Computed values

According to r²SCAN+rVV10, tetragonal (P42/nmc) ZrO2 with Ba on 3.12% of the cation sites and Mo on 3.12% of the cation sites (stress-free, one quasi-random Zr30BaMoO64 cell) has an effective coordination number of Ba of 7.9, an average length of bonds to Ba of 2.527 Å, an effective coordination number of Zr of 6.5, an average length of bonds to Zr of 2.149 Å, an effective coordination number of Mo of 4.0 and an average length of bonds to Mo of 1.795 Å.